Simulation summary

r²SCAN gives an In atom (bonded to 6 O; to 5 O without the defect; 3.88 Å from the defect) at an O vacancy (charge +2; the missing O was bonded to 3 In and 1 Zn; nearest metals In at 2.1 Å, In at 2.2 Å, Zn at 2.3 Å, In at 2.7 Å and Zn at 3.2 Å) in amorphous oxide of In and Zn in the atomic ratio 2:1 (remark: not checked against measurements; a learned potential made the glass; includes a lasting rearrangement of the glass; without the cell's charged background, about 0.2 eV higher per unit of positive charge; with the core hole its sign may differ) an In 1s BE shift (initial state only) vs. mean In BE of the defect-free film of 0.28 eV and an In 1s BE shift (initial state only, same atom, defective minus pristine) of 0.07 eV.
r²SCAN predicts that an In atom (bonded to 6 O; 3.20 Å from the defect) at an O vacancy holding one H (charge +1; as H on metal; the missing O was bonded to 2 In, 1 Ga and 1 Zn; nearest metals Ga at 2.0 Å, In at 2.3 Å, In at 2.5 Å, Zn at 2.5 Å and In at 3.4 Å) in amorphous In-Ga-Zn-O (In:Ga:Zn = 5:1:3) (remark: not checked against measurements; a learned potential made the glass; without the cell's charged background, about 0.2 eV higher per unit of positive charge; with the core hole its sign may differ) has an In 1s BE shift (initial state only) vs. mean In BE of the defect-free film of 0.07 eV and an In 1s BE shift (initial state only, same atom, defective minus pristine) of 0.21 eV.
r²SCAN predicts that an In atom (bonded to 6 O; 3.26 Å from the defect) at an O vacancy (charge +2; the missing O was bonded to 2 Ga and 1 Zn; nearest metals Zn at 2.3 Å, Ga at 2.5 Å, Ga at 2.7 Å, In at 3.3 Å and Ga at 3.8 Å) in low-density a-InGaZnO$_{4}$ model with ρ = 5.24 g·cm⁻³ (remark: not checked against measurements; a learned potential made the glass; includes a lasting rearrangement of the glass; without the cell's charged background, about 0.2 eV higher per unit of positive charge; with the core hole its sign may differ) has an In 1s BE shift (initial state only) vs. mean In BE of the defect-free film of -0.22 eV and an In 1s BE shift (initial state only, same atom, defective minus pristine) of 0.18 eV.
r²SCAN predicts that an In atom (bonded to 5 O; 3.79 Å from the defect) at an O vacancy holding two H (charge +2; as one H on metal and a hydroxyl; the missing O was bonded to 1 In, 1 Ga and 1 Zn; nearest metals Ga at 1.8 Å, Zn at 2.1 Å, In at 2.1 Å, Ga at 3.0 Å and Zn at 3.6 Å) in amorphous In-Ga-Zn oxide (In:Ga:Zn = 2:1:1) (remark: not checked against measurements; a learned potential made the glass; includes a lasting rearrangement of the glass; without the cell's charged background, about 0.2 eV higher per unit of positive charge; with the core hole its sign may differ) has an In 1s BE shift (initial state only) vs. mean In BE of the defect-free film of 0.49 eV and an In 1s BE shift (initial state only, same atom, defective minus pristine) of 0.25 eV.
r²SCAN predicts that an In atom (bonded to 6 O; to 5 O without the defect; 3.45 Å from the defect) at interstitial H (charge -1; as H on metal; nearest metals Zn at 1.7 Å, Zn at 1.7 Å, In at 3.0 Å, In at 3.2 Å and Ga at 3.3 Å) in amorphous In-Ga-Zn oxide (In:Ga:Zn = 3:1:2) (remark: not checked against measurements; a learned potential made the glass; the structure isn't a minimum in HSE06; usually not the lowest form at this charge; includes a lasting rearrangement of the glass; without the cell's charged background, about 0.2 eV higher per unit of positive charge; with the core hole its sign may differ) has an In 1s BE shift (initial state only) vs. mean In BE of the defect-free film of 0.35 eV and an In 1s BE shift (initial state only, same atom, defective minus pristine) of -0.11 eV.
r²SCAN gives an In atom (bonded to 5 O and 1 H; to 5 O without the defect; 2.40 Å from the defect) at interstitial H (charge -1; as H on metal; nearest metals In at 1.8 Å, In at 2.0 Å, In at 2.4 Å, In at 3.2 Å and In at 3.6 Å) in amorphous In-Ga-Zn-O (In:Ga:Zn = 4:1:1) (remark: not checked against measurements; a learned potential made the glass; the structure isn't a minimum in HSE06; usually not the lowest form at this charge; includes a lasting rearrangement of the glass; without the cell's charged background, about 0.2 eV higher per unit of positive charge; with the core hole its sign may differ) an In 1s BE shift (initial state only) vs. mean In BE of the defect-free film of 0.28 eV and an In 1s BE shift (initial state only, same atom, defective minus pristine) of -0.06 eV.
r²SCAN predicts that an In atom (bonded to 5 O; to 6 O without the defect; 2.56 Å from the defect) at interstitial H (charge -1; as a hydroxyl; nearest metals In at 2.6 Å, In at 2.6 Å, In at 2.8 Å, In at 2.9 Å and In at 3.0 Å) in a-In$_{2}$O$_{3}$ (remark: not checked against measurements; a learned potential made the glass; it may ionize in a larger cell; metals trap two of the electrons, and in HSE06 such forms are almost never as stable as charge +1; includes a lasting rearrangement of the glass; without the cell's charged background, about 0.2 eV higher per unit of positive charge; with the core hole its sign may differ) has an In 1s BE shift (initial state only) vs. mean In BE of the defect-free film of 0.21 eV and an In 1s BE shift (initial state only, same atom, defective minus pristine) of 0.27 eV.
r²SCAN gives an In atom (bonded to 6 O; 3.59 Å from the defect) at an O vacancy holding one H (charge +1; as H on metal; the missing O was bonded to 2 In and 2 Ga; nearest metals In at 2.0 Å, Ga at 2.3 Å, In at 2.3 Å, Ga at 2.4 Å and In at 2.9 Å) in amorphous In-Ga-Zn-O (In:Ga:Zn = 3:2:1) (remark: not checked against measurements; a learned potential made the glass; without the cell's charged background, about 0.2 eV higher per unit of positive charge; with the core hole its sign may differ) an In 1s BE shift (initial state only) vs. mean In BE of the defect-free film of 0.29 eV and an In 1s BE shift (initial state only, same atom, defective minus pristine) of 0.10 eV.
r²SCAN predicts that an In atom (bonded to 5 O; 3.13 Å from the defect) at an O vacancy (charge 0; the missing O was bonded to 2 In and 1 Ga; nearest metals Ga at 1.8 Å, In at 2.1 Å, In at 2.6 Å, In at 3.1 Å and In at 3.2 Å) in amorphous In-Ga-Zn oxide (In:Ga:Zn = 10:1:1) (remark: not checked against measurements; a learned potential made the glass; it may ionize in a larger cell; with the core hole its sign may differ) has an In 1s BE shift (initial state only) vs. mean In BE of the defect-free film of -0.20 eV and an In 1s BE shift (initial state only, same atom, defective minus pristine) of 0.07 eV.